Q: What does DFT-r2SCAN give for NPdSSc (space group P4/mmm, No. 123) (on the lattice of ScNiNS)?
A: The mean NN distance is 2.260 Å and the ⟨dNN⟩ (Pd site, 6-fold coordination) is 2.349 Å.

Task: estimate the r2SCAN+D3(BJ) result for Hf2Sn3S4Se6 (space group P3m1) (+1.5% biaxial strain in the (0001) plane, other dimensions held).
Answer: mean NN distance 2.646 Å, distance from hafnium to the closest atom in its first coordination shell 2.574 Å and maximum first-shell bond length around hafnium 2.674 Å

Q: What does DFT-r2SCAN give for CrMn3Mo4 (space group P4/mmm, No. 123) (+3% biaxial strain in the (001) plane, other dimensions held) (remark: doubtful)?
A: The mean NN distance is 2.675 Å, the distance from chromium to the closest atom in its first coordination shell is 2.650 Å and the maximum first-shell bond length around chromium is 2.650 Å.

Task: estimate the DFT-PBEsol result for Ni5Pt7 (space group Pmm2, No. 25) (+2% biaxial strain in the (010) plane, other dimensions held).
Answer: mean NN distance 2.597 Å, distance from nickel to the closest atom in its first coordination shell 2.570 Å and maximum first-shell bond length around nickel 2.763 Å

Task: estimate the DFT-r2SCAN result for GaPbV4 (space group P4/mmm, No. 123) (on the lattice of V4GaGe).
Answer: mean NN distance 2.546 Å and ⟨dNN⟩ (Pb site, 10-fold coordination) 2.744 Å

Task: estimate the DFT-r2SCAN result for Rh3AgCu2Al2 (space group Pmmm) (+1.6% uniaxial strain along [010], other dimensions held).
Answer: mean NN distance 2.551 Å, distance from rhodium to the closest atom in its first coordination shell 2.520 Å and maximum first-shell bond length around rhodium 2.664 Å

Task: estimate the DFT-r2SCAN result for Cd4CsO2Rb3S4 (space group P1, No. 1) (on the lattice of CsRb3Cd4O2Se4).
Answer: mean NN distance 2.530 Å and ⟨dNN⟩ (S site, 3-fold coordination) 2.637 Å

Task: estimate the DFT-r2SCAN result for N5Sc4Zr (space group I4/m, No. 87) (on the lattice of Y4ZrN5).
Answer: mean NN distance 2.377 Å and ⟨dNN⟩ (Sc site, 6-fold coordination) 2.419 Å

Task: estimate the DFT-r2SCAN result for CoCu8Ti7 (space group Pmm2, No. 25) (+3% uniaxial strain along [001], other dimensions held).
Answer: mean NN distance 2.545 Å, distance from cobalt to the closest atom in its first coordination shell 2.442 Å and maximum first-shell bond length around cobalt 3.151 Å

Q: What does DFT-r2SCAN give for a 2D sheet of WS2 (tungsten(IV) sulfide) (-0.5% biaxial strain in its plane)?
A: The mean NN distance is 2.407 Å, the thickness between the outermost atoms is 3.130 Å, the distance from sulfur to the closest atom in its first coordination shell is 2.407 Å and the maximum first-shell bond length around sulfur is 2.407 Å.

Task: estimate the DFT-r2SCAN result for AgF6TlV (space group F-43m, No. 216) (-4.5% biaxial strain in the (111) plane, other dimensions held).
Answer: mean NN distance 2.005 Å, distance from vanadium to the closest atom in its first coordination shell 1.834 Å and maximum first-shell bond length around vanadium 1.843 Å

Task: estimate the DFT-r2SCAN result for AsCaCuF (space group P4/nmm, No. 129) (+1% uniaxial strain along [100], other dimensions held).
Answer: mean NN distance 2.386 Å, distance from calcium to the closest atom in its first coordination shell 2.319 Å and maximum first-shell bond length around calcium 2.330 Å